Simulation summary

We ran r²SCAN+rVV10 on the (10-10) trigonal GaGeSb surface in No. 164 (a half layer of Ga termination above GeSb) and found that its work function Φ is 4.49 eV.
We ran r²SCAN on the (001) tetragonal ZrVSi surface in No. 129 (Zr termination above Si) and found that its local magnetic moment of the topmost V atoms is 0.00 μB.
When N substituting for O (N_O) in xenotime-type scandium arsenate (in the growth that favours it most) is calculated with r²SCAN with HSE06 band edges (remark: further charges may be stable), the ΔH_f (E_F = E_VBM + E_g/2) is 3.46 eV.
When cubic ordered AlSb0.25As0.75 in No. 215 is calculated with r²SCAN+rVV10, the energy above the convex hull is 30 meV atom⁻¹, the cohesive energy (E_coh) is 3.85 eV atom⁻¹, the density is 3.89 g/cm3 and the E_form (SOC) is -0.485 eV atom⁻¹.
We ran r²SCAN+rVV10 with HSE06 band edges on a vacant La site (Va_La) in cubic La3Au3Bi4 in No. 220 (in the growth that favours it most) and found that its formation energy at the VBM for charge state 0 is 2.23 eV, its formation energy at the VBM for charge state -1 is 2.38 eV, its formation energy at the VBM for charge state -2 is 2.69 eV and its formation energy at the VBM for charge state -3 is 3.00 eV.
We ran r²SCAN with HSE06 band edges on Si substituting for P (Si_P) in tetragonal BaGe2P2 in No. 105 and found that its PL FWHM (300 K, electron capture, initial charge 0) is 0.23 eV.
When a Se self-interstitial (Se_i) in hexagonal cadmium selenide in No. 186 (in the growth that favours it most) is calculated with r²SCAN+rVV10 with HSE06 band edges, the formation energy at the VBM for charge state +2 is 1.02 eV, the formation energy at the VBM for charge state +1 is 1.23 eV, the formation energy at the VBM for charge state 0 is 1.58 eV, the formation energy at the VBM for charge state -1 is 3.78 eV and the formation energy at the VBM for charge state -2 is 5.30 eV.
When a H interstitial (H_i) in triclinic Nb2Se9 in No. 2 is calculated with HSE, the E(0/-1) - E_VBM is 0.56 eV and the E_CBM - E(0/-1) is 0.92 eV.
When the (013) orthorhombic Na2Pd3O4 surface in No. 71 (NaO termination above Pd, from the bulk band edges) is calculated with HSE, the E_vac − E_CBM is 2.52 eV.
When a neutral Te vacancy in Zn4TeSe2S in I-42m (Te-rich) is calculated with r²SCAN, the ΔE_f is 3.39 eV.
We ran DD-RSH-CAM on antisite N on the S sublattice (N_S) in cubic Zn4P6N12S in No. 217 and found that its E(0/-1) - E_VBM is 2.29 eV and its E_CBM - E(0/-1) is 4.56 eV.
When a boron–nitrogen divacancy (Va_B–Va_N) in hexagonal boron nitride is calculated with r²SCAN, the E(0/-1) - E_VBM is 1.42 eV.
We ran HSE on the (001) surface of NdBO3 in Pnma (ending in O over Nd, from the bulk band edges) (remark: 4f levels left out) and found that its E_vac − E_CBM is -0.30 eV.
When monoclinic PbAc2Br8 in No. 12 is calculated with r²SCAN+rVV10, the electron affinity of an isolated layer is 3.38 eV, the layer thickness d (between outermost atomic centres) is 4.37 Å, the layer-to-layer distance in the crystal is 6.25 Å and the minimum interlayer atom–atom distance is 3.78 Å.
When Ti4TaC4 in I4/m is calculated with r²SCAN, the shortest Ti–C bond length is 2.06 Å and the shortest Ta–C bond length is 2.17 Å.
When a vacant Ge site (Va_Ge) in monoclinic ZnGeAsP in No. 9 (in the growth that favours it most) is calculated with r²SCAN with HSE06 band edges, the ΔH_f (E_F = E_VBM + E_g/2) is 1.66 eV.
When Li substituting for Cd (Li_Cd) in rock-salt cadmium oxide (in the growth that favours it most) is calculated with r²SCAN with HSE06 band edges (remark: further charges may be stable), the ΔH_f (E_F = E_VBM + E_g/2) is 1.49 eV.
We ran r²SCAN+U on orthorhombic SrV2O5 in No. 59 and found that its magnetization M is 0.00 μB per atom.
We ran r²SCAN with HSE06 band edges on As on O's site in B-Ta2O5 in C2/c (site 8f at 0.11 0.45 0.97) (remark: further charges may be stable) and found that its emission linewidth at 300 K for hole capture by the -1 charge state is 0.56 eV.
When samarium substituting for aluminum in Al<sub>2</sub>AsP in P-4m2, No. 115 (in the growth that favours it most) is calculated with r²SCAN with HSE06 band edges, the ΔH_f (E_F = E_VBM + E_g/2) is 2.35 eV.
We ran DD-RSH-CAM on Li substituting for Zn (Li_Zn) in orthorhombic ordered ZnSn0.5Si0.5N2 in No. 31 (remark: further charges may be stable) and found that its E(0/-1) - E_VBM is 0.88 eV and its E_CBM - E(0/-1) is 2.13 eV.
We ran r²SCAN+rVV10 on triclinic C16H20CoMo6N6O22 in No. 2 and found that its net magnetisation M of the isolated layer is 3 μB per formula unit, its layer thickness d (between outermost atomic centres) is 11.68 Å, its layer-to-layer distance in the crystal is 9.41 Å and its minimum interlayer atom–atom distance is 1.96 Å.
We ran HSE on a vacant Sb site (Va_Sb) in tetragonal ordered AlSb0.5As0.5 in No. 122 (remark: further charges may be stable) and found that its E(+3/+1) - E_VBM is 0.24 eV, its E_CBM - E(+3/+1) is 1.59 eV, its E(+1/-1) - E_VBM is 1.04 eV and its E_CBM - E(+1/-1) is 0.79 eV.
We ran r²SCAN+rVV10 on orthorhombic GeAsSe in No. 52 and found that its energy above the convex hull is 0.0 meV atom⁻¹, its cohesive energy (E_coh) is 3.48 eV atom⁻¹ and its density is 4.88 g/cm3. Measurements on it find a density of 5.03 g/cm³ (X-ray density, X-ray diffraction).